PBEsol on HSE06 geometries predicts that H_{i}–Ti_{Al} in 2H-AlN (charge -1, spin 1/2, about Cs symmetry, nucleus: Ti with 1 H at 1.73 Å and 4 N at 1.99 to 2.13 Å, part of the defect and with the most spin) has a net spin on the atom (in its Voronoi cell) of 0.752 electrons.
r²SCAN on HSE06 geometries gives O_{i}–Hf_{Si} in β-Si3N4 (charge -1, spin 1/2, about C1 symmetry, nucleus: Si with 4 N at 1.76 to 1.85 Å and 1 O at 1.79 Å, 1.79 Å from the atom with the most spin) (remark: this charge is never the stable one) a net spin on the atom (in its Voronoi cell) of -0.010 electrons.
DD-PBE0 on HSE06 geometries predicts that As on Ga's site next to Sn on Ga's site in zinc-blende GaAs [F-43m] (charge 0, spin 1/2, about Cs symmetry, nucleus: Ga with 4 As at 2.45 to 2.46 Å, 8.1 Å from the atom with the most spin, mean of 2 alike) has a net spin on the atom (in its Voronoi cell) of 0.005 electrons.
DD-PBE0 on HSE06 geometries gives N_{O}–C_{O} in monoclinic ZrO2 [No. 14] (charge +2, spin 1/2, on the O site with 3 Zr at a mean 2.09 Å and the O site with 3 Zr at a mean 2.09 Å, about C1 symmetry, nucleus: Zr with 5 O at 2.06 to 2.18 Å, 1 N at 2.28 Å and 1 C at 2.29 Å, 2.29 Å from the atom with the most spin) a net spin on the atom (in its Voronoi cell) of 0.177 electrons.
DD-PBE0 on HSE06 geometries gives the point defect Mo_{Ti} in rutile (TiO2) (charge +1, spin 1/2, about Cs symmetry, nucleus: Ti with 6 O at 1.91 to 2.02 Å, 2.99 Å from the atom with the most spin, mean of 2 alike) (remark: its structure isn't quite that of the measured centre) a net spin on the atom (in its Voronoi cell) of 0.015 electrons.
DD-PBE0 on HSE06 geometries predicts that the point defect Os_{Ti} in tetragonal SrTiO3 [No. 140] (charge +1, spin 3/2, about C1 symmetry, nucleus: Os with 6 O at 1.93 to 1.96 Å, part of the defect and with the most spin) (remark: some of the distortion may be the host's own) has a net spin on the atom (in its Voronoi cell) of 1.875 electrons.
PBEsol on HSE06 geometries gives F_{O}–Al_{Hf} in ferroelectric orthorhombic HfO2 (charge -1, spin 1/2, on the O site with 3 Hf at a mean 2.10 Å, about C1 symmetry, nucleus: Hf with 7 O at 2.06 to 2.27 Å, 3.46 Å from the atom with the most spin) (remark: this charge is never the stable one; the electron may be partly the host's own) a net spin on the atom (in its Voronoi cell) of 0.071 electrons.
r²SCAN on HSE06 geometries predicts that H_{i}–Al_{Hf} in HfZrO4 [No. 7] (polar orthorhombic phase, Hf and Zr in alternate (001) planes, charge -1, spin 1/2, about C1 symmetry, nucleus: O with 2 Hf at 2.13 to 2.26 Å and 2 Zr at 2.15 to 2.21 Å, 2.21 Å from the atom with the most spin) (remark: this charge is never the stable one) has a net spin on the atom (in its Voronoi cell) of 0.061 electrons.
HSE06 hybrid DFT gives Vac_{Si}–Bi_{Si} in diamond cubic Si (charge 0, spin 1/2, about Cs symmetry, nucleus: Si with 4 Si at 2.36 Å, 3.83 Å from the atom with the most spin, mean of 2 alike) (remark: the ground state is unsure; may be spin-contaminated) a net spin on the atom (in its Voronoi cell) of 0.034 electrons, a net s spin on the atom (in its PAW sphere) of 0.003 electrons, a net p spin on the atom (in its PAW sphere) of 0.013 electrons and a net d spin on the atom (in its PAW sphere) of 0.001 electrons.
DD-PBE0 on HSE06 geometries gives Na_{i}–Hf_{Si} in α-quartz SiO2 [No. 154] (charge 0, spin 1/2, about C1 symmetry, nucleus: Hf with 4 O at 1.95 to 2.03 Å, part of the defect and with the most spin) (remark: this charge is never the stable one) a net spin on the atom (in its Voronoi cell) of 0.613 electrons.
HSE06 hybrid DFT predicts that O_{i}–Ti_{In} in cubic In2O3 (charge +2, spin 1/2, on the In site with 6 O at a mean 2.19 Å, about C1 symmetry, nucleus: In with 6 O at 2.13 to 2.24 Å, 4.94 Å from the atom with the most spin) has a net spin on the atom (in its Voronoi cell) of 0.000 electrons.
DD-PBE0 on HSE06 geometries predicts that S on C's site next to S on C's site in 4H-SiC [P63mc] (4H polytype, charge +1, spin 1/2, on the hexagonal site of C and the quasi-cubic site of C, about Cs symmetry, nucleus: Si with 4 C at 1.88 to 1.89 Å, 2.71 Å from the atom with the most spin) has a net spin on the atom (in its Voronoi cell) of 0.053 electrons.
r²SCAN on HSE06 geometries predicts that Vac_{O}–Sr_{La} in hexagonal La2O3 (charge 0, spin 1/2, on the O site with 6 La at a mean 2.73 Å, about Cs symmetry, nucleus: La with 7 O at 2.36 to 2.72 Å, 6.18 Å from the atom with the most spin) has a net spin on the atom (in its Voronoi cell) of 0.001 electrons.
HSE06 hybrid DFT predicts that the point defect Ir_{Sn} in rutile SnO2 (charge +1, spin 1, about D2h symmetry, nucleus: Ir with 6 O at 1.94 to 1.97 Å, part of the defect and with the most spin) has a net spin on the atom (in its Voronoi cell) of 1.223 electrons, a net s spin on the atom (in its PAW sphere) of 0.067 electrons, a net p spin on the atom (in its PAW sphere) of 0.007 electrons and a net d spin on the atom (in its PAW sphere) of 1.239 electrons.
r²SCAN on HSE06 geometries gives Si on B's site next to a vacancy of N in BN [F-43m] (charge +1, spin 1/2, about Cs symmetry, nucleus: Si with 3 N at 1.76 to 1.81 Å, part of the defect, 2.27 Å from the atom with the most spin) a net spin on the atom (in its Voronoi cell) of 0.158 electrons.
HSE06 hybrid DFT predicts that N_{O}–Cu_{Zn} in B4 ZnO (charge +3, spin 1/2, about Cs symmetry, nucleus: Cu with 2 O at 1.81 Å and 1 N at 1.88 Å, part of the defect, 1.88 Å from the atom with the most spin) (remark: may be spin-contaminated) has a net spin on the atom (in its Voronoi cell) of -0.477 electrons, a net s spin on the atom (in its PAW sphere) of -0.008 electrons, a net p spin on the atom (in its PAW sphere) of 0.004 electrons and a net d spin on the atom (in its PAW sphere) of -0.466 electrons.
r²SCAN on HSE06 geometries gives N on O's site next to S on O's site in beta-Ga2O3 [C2/m] (charge 0, spin 1/2, on the O site with 3 Ga at a mean 1.91 Å and the O site with 3 Ga at a mean 1.87 Å, about C1 symmetry, nucleus: Ga with 4 O at 1.83 to 1.86 Å, 3.29 Å from the atom with the most spin) (remark: this charge is never the stable one) a net spin on the atom (in its Voronoi cell) of -0.002 electrons.
DD-PBE0 on HSE06 geometries predicts that Ti on Hf's site next to a vacancy of Si in HfSiO4 [I41/amd] (charge -3, spin 1/2, about Cs symmetry, nucleus: Si with 4 O at 1.62 to 1.63 Å, 3.72 Å from the atom with the most spin) has a net spin on the atom (in its Voronoi cell) of 0.010 electrons.
r²SCAN on HSE06 geometries predicts that Vac_{Zr}–P_{Si} in zircon-type ZrSiO4 (charge 0, spin 1/2, about C1 symmetry, nucleus: P with 4 O at 1.50 to 1.57 Å, part of the defect, 3.28 Å from the atom with the most spin) (remark: this charge is never the stable one) has a net spin on the atom (in its Voronoi cell) of 0.000 electrons.
r²SCAN on HSE06 geometries predicts that Zn_{Al}–C_{Al} in sapphire (Al2O3) (charge +2, spin 1, about C1 symmetry, nucleus: C with 3 O at 1.28 to 1.30 Å, part of the defect, 2.81 Å from the atom with the most spin) has a net spin on the atom (in its Voronoi cell) of 0.000 electrons.
r²SCAN on HSE06 geometries gives Vac_{Ga}–Si_{Ga} in zinc-blende GaP (charge +1, spin 3/2, about Cs symmetry, nucleus: P with 3 Ga at 2.35 to 2.36 Å, with the most spin) (remark: the ground state is unsure) a net spin on the atom (in its Voronoi cell) of 0.639 electrons.
HSE06 hybrid DFT predicts that H_{i}–Al_{Y} in cubic Y2O3 (charge +2, spin 1/2, on the Y site with 6 O at a mean 2.28 Å, about C1 symmetry, nucleus: Al with 4 O at 1.80 to 1.82 Å, part of the defect, 3.09 Å from the atom with the most spin) has a net spin on the atom (in its Voronoi cell) of -0.005 electrons, a net p spin on the atom (in its PAW sphere) of -0.001 electrons and a net d spin on the atom (in its PAW sphere) of -0.001 electrons.
r²SCAN on HSE06 geometries predicts that the point defect Co_{Si} in zinc-blende SiGe (an ordered alloy, charge 0, spin 1/2, about C3v symmetry, nucleus: Ge with 4 Si at 2.39 to 2.40 Å, 6.05 Å from the atom with the most spin, mean of 3 alike) (remark: may be spin-contaminated) has a net spin on the atom (in its Voronoi cell) of 0.013 electrons.
r²SCAN on HSE06 geometries predicts that O_{i}–S_{Ge} in Ge-I (at the measured lattice, charge +1, spin 1/2, about C1 symmetry, nucleus: Ge with 4 Ge at 2.44 to 2.45 Å, 6.08 Å from the atom with the most spin) has a net spin on the atom (in its Voronoi cell) of 0.023 electrons.